DFT results

EuPd₃Al₂ [P6/mmm, hexagonal] by r2SCAN => partial DOS of Eu 5d states at E_F per eV and Eu atom 0.49, partial DOS of Eu 4f states at E_F per eV and Eu atom 0.75, partial DOS of Pd 4d states at E_F per eV and Pd atom 0.12, partial DOS of Al 3p states at E_F per eV and Al atom 0.31
C₂H₄O₆P₂Sn₂ [P2₁/c, monoclinic] by r2SCAN+rVV10 => V_zz(Sn) -24.9 ×10²¹ V/m², EFG asymmetry parameter η at the Sn site 0.20, V_zz(C) 0.90 ×10²¹ V/m², EFG asymmetry parameter η at the C site 0.40, V_zz(P) -2.61 ×10²¹ V/m², EFG asymmetry parameter η at the P site 0.23
Rh₃Al [P6₃/mmc, hexagonal] by r2SCAN => optical reflectivity R at 450 nm 59 %, optical reflectivity R at 550 nm 68 %, optical reflectivity R at 633 nm 70 %, optical reflectivity R at 650 nm 70 %
CsLiCdBr₄ [P2₁/m, monoclinic] by r2SCAN+rVV10 => V_zz(Cs) -2.98 ×10²¹ V/m², EFG asymmetry parameter η at the Cs site 0.12, Cs NQCC (absolute value) 0.247 MHz, highest Cs NQR frequency 0.053 MHz, V_zz(Li) 0.027 ×10²¹ V/m², EFG asymmetry parameter η at the Li site 0.83
La₄Ni₃Sb₈ [P4̄m2, tetragonal] by r2SCAN+rVV10 => optical reflectivity R at 450 nm 39 %, optical reflectivity R at 550 nm 44 %, optical reflectivity R at 633 nm 45 %, optical reflectivity R at 650 nm 48 %
K₃Li₂PbF₉ [P3̄m1, trigonal] by r2SCAN => calculated E_g 2.5 eV
EuCo₂Si₂ [I4/mmm, tetragonal] by r2SCAN => Bader partial charge averaged over Eu sites 1.36 e, Bader partial charge averaged over Co sites -0.57 e, Bader partial charge averaged over Si sites -0.11 e
YIrGe₂ [Immm, orthorhombic] by r2SCAN => shortest Ir–Ge distance 2.45 Å, shortest Ge–Ge distance 2.47 Å, shortest Y–Ge distance 2.94 Å, shortest Y–Ir distance 3.17 Å